Calculated properties

| crystal | symmetry | system | theory | remark | result |
|---|---|---|---|---|---|
| Fe₃CoNi₄ | P4/mmm | - | PET-OMat-S (machine-learned potential) | - | energy of formation 0.0 eV/atom |
| WO₃ | P4̄2₁m | uniaxial strain ε = -2.4% along [001] | HSE06 | doubtful | hole mass (harmonic mean over directions) 1.603 m_e |
| KAg3CdC6N6 | P312 | +1.5% biaxial strain in the (0001) plane, other dimensions held | PBEsol | - | mean electron mass 0.54 m_e |
| wolframite InNbO₄ | - | uniaxially strained by +1.5% along [010], zero transverse strain | GW (G₀W₀@HSE06) | - | onset of strong absorption (10 per μm) 5.548 eV; reflectance at 589 nm 12.86 %; refractive index at 589 nm 2.118; extinction coefficient at 589 nm 0.000; refractive index at 193 nm 3.057; extinction coefficient at 193 nm 1.247 |
| Eu2CuH6 | P-3m1 | - | PBEsol+U+SOC | - | density of states within about 0.2 eV of the Fermi level 0.221 states/eV per atom; largest spin moment on one atom 6.624 μB; largest orbital moment on one atom, in size 0.093 μB |
| Cr3Mo3Sn2 | R-3 | - | PBEsol | - | energy of formation 0.1 eV/atom |
| CrPd₅As | P4/mmm | - | r²SCAN | not the ground state | density of states within about 0.2 eV of the Fermi level 0.686 states/eV per atom; spin polarisation near the Fermi level 76.34 %; largest spin moment on one atom 3.244 μB |
| TiTaNiCu₂ | P4/nmm | under biaxial strain of -3.6% in the (110) plane | r²SCAN | - | strain normal to the (110) plane 3.319 % |
| IrPt₅ | C2/m | at 4 GPa | r²SCAN | - | computed band gap 0.0 eV |
| CoPd₂NiSi₄ | Pm | - | PBEsol | - | volume 13 Å³/atom |
| Hf2Cu2GeSiAs2 | P-4m2 | - | HSE06 | - | computed band gap 0.0 eV |
| C₄H₄GaI₃N₂ | P1̄ | under biaxial strain of -1.6% in the (001) plane | r2SCAN+D3(BJ) | doubtful | mean electron mass 5.92 m_e |